Calculated properties

* orthorhombic FeMg2O4 (Cmmm, No. 65): r2SCAN+U Mg RMS displacement per axis at 298 K 0.070 Å, Fe RMS displacement per axis at 298 K 0.052 Å, O RMS displacement per axis at 298 K 0.065 Å
* trigonal lithium hexafluoromanganate(IV) (Li2MnF6) (P-3m1, No. 164): r2SCAN+U Li RMS displacement per axis at 298 K 0.137 Å, Mn RMS displacement per axis at 298 K 0.077 Å, F RMS displacement per axis at 298 K 0.101 Å